Compound  Symmetry  System  Theory  Remark  Substitution energy [eV]
calcium scandate (CaSc2O4)  Cmcm  In at the Ca position (In_Ca), 1 in 6  DFT (PBEsol)  -  5.16
L12 VRh3  -  W at the vanadium position (W_V), 1 in 8  optB86b-vdW  doubtful: it includes the strain energy of another functional's geometry  0.49
Cu2Al5  R-3m  In at the Al position (In_Al) (next to 12 Al), 1 in 35  DFT (PBEsol)  -  0.77
Rh2Pd  P-3m1  Zn at the Pd position (Zn_Pd), 1 in 9  DFT-LDA  doubtful: it includes the strain energy of another functional's geometry  -1.08
ordered TiTa0.75Nb0.25C2  P-1  B at the C position (B_C) (site 4 of 4), 1 in 16  PET-MAD-S 1.6 (machine-learned potential)  -  0.51
HfRuPdGa  I-4m2  Zr substituting for Hf, 1 in 8  r2SCAN+D3(BJ)  -  0.07
Y2Cu7Al  P-4m2  Ag at the Cu position (Ag_Cu) (site 2 of 5), 1 in 28  DFT (PBEsol)  -  0.08
Ba2Pd6CuP  R-3m  Zn substituting for Cu, 1 in 4  DFT (PBEsol)  -  -0.64
squaric acid (C2HO2)  -  N at the O position (N_O) (site 4 of 4), 1 in 16  rev-vdW-DF2  -  3.73
Sr3Au4Cu2  C2/m  Zn at the Cu position (Zn_Cu), 1 in 6  hybrid DFT (HSE06)  -  -0.29
SrNbNO2  P4mm  Si substituting for N, 1 in 8  DFT (PBEsol)  -  5.18
Hf2Ge  I4/mcm  Sb at the Hf position (Sb_Hf), 1 in 16  PET-OMAD-S (machine-learned potential)  -  1.39